DFT results

| formula | space group | case | theory | remark | result |
|---|---|---|---|---|---|
| AgGaOS | P2₁/c | (001) surface, 14.6-Å-thick slab | DFT-LDA | - | ionization energy 6.28 eV |
| TaMo₆ | R3̄ | (112̄0) surface, 5.9-Å-thick slab | WC | doubtful: it includes the strain energy of another functional's geometry | surface energy 3.53 J/m2 |